| Formula | System | Theory | Remark | Atoms-in-molecules (AIM) charge on the Ge undergoing attack [e] | QTAIM charge of the leaving Se atom [e] | net atomic charge of the molecule's attacking H from Bader analysis [e] | net atomic charge of the transferred H from Bader analysis [e] |
|---|---|---|---|---|---|---|---|
| a-GeSe | reaction Ge-Se + H2 → Ge-H + H-Se of one molecule with one Ge-Se bond, at one 2.48 Å bond picked for a low transition state, with the attacked Ge bonded to 2 Se and 2 Ge, and the leaving Se to 2 Ge at an angle of 86° to the bond, at the transition state | r2SCAN+rVV10 | a learned potential made the glass | 0.41 | -0.56 | -0.18 | 0.12 |